* layer of SiO2 on top of Si3N4, added Na atom (bonded to 6 O at 2.37 to 2.73 Å; 2.9 Å into the amorphous SiO2 from the interface) at interstitial Na (charge +1; 2.9 Å into the amorphous SiO2 from the interface) in a stack: HSE06 (remark: one small model of the interface) ground-state Na partial charge from intrinsic atomic orbitals 0.84 e
* beta-Ga2O3 (C2/m), missing O atom, charge +1, spin 1/2, on the O site with 3 Ga at a mean 1.91 Å, about Cs symmetry, nucleus: O with 3 Ga at 1.83 to 1.96 Å, 3.23 Å from the atom with the most spin, mean of 2 alike: r²SCAN on HSE06 geometries (remark: this charge is never the stable one) oxygen-17 quadrupole coupling constant (QCC) 4.65 MHz, atomic spin population (Voronoi partitioning) 0.022 electrons